[PBEsol (partly with r²SCAN force constants) + T-matrix and Boltzmann transport] ZnInGaO4 (R3m), P on O's site, ordered model, (3 Ga + 1 Zn)-coordinated O site, charge -1, no free-carrier scattering, 1e20 defects/cm³, 300 K, relaxation-time approximation (remark: the same calculation in r2SCAN missed its lab check on dopants that give free carriers; the defect's scattering is probably a little low; the real, disordered material conducts heat much less well): phonon MFP at 50% thermal conductivity accumulation = 230 nm